First-principles data

MgO4Zn3 in No. 156, -1% biaxial strain parallel to (10-10)
functional: SevenNet-0+D3(BJ) (machine-learned potential)
atomic volume: 12.0 A^3/atom

wurtzite AlP in No. 186
functional: DFT-LDA
atomic volume: 20.0 A^3/atom